Calculated properties

With rev-vdW-DF2 with spin-orbit coupling, we obtain for a 3-layer stack of H-MoTe2 in AbA BcB CaC stacking (sites lettered from the bottom, anions in capitals, doped by two symmetric gates, carriers at 300 K, atoms held fixed) (remark: not checked against measurements) a carrier fraction in layer 1 (counted from the bottom) at 0.3×10¹³ cm⁻² hole doping of 0.04, a carrier fraction in layer 2 (counted from the bottom) at 0.3×10¹³ cm⁻² hole doping of 0.21, a carrier fraction in layer 3 (counted from the bottom) at 0.3×10¹³ cm⁻² hole doping of 0.75, a fraction of carriers in layer 1 from the bottom at an electron density of 0.3×10¹³ cm⁻² of 0.41, a fraction of carriers in layer 2 from the bottom at an electron density of 0.3×10¹³ cm⁻² of 0.44 and a fraction of carriers in layer 3 from the bottom at an electron density of 0.3×10¹³ cm⁻² of 0.15.